Compound & Symmetry & System & Functional & Work function [eV] \\
\hline
SrLaNi2N2 & Pmn21 & (010) surface, no spin & r2SCAN & 1.49 \\
C15 CaAl2 (100) surface & - & - & PBE & 3.31 \\
NiGe2 & Fm-3m & (331) surface, no spin & r2SCAN+rVV10 & 4.70 \\
Sc2Sb (001) surface & P4/nmm, tetragonal & - & PBE & 2.99 \\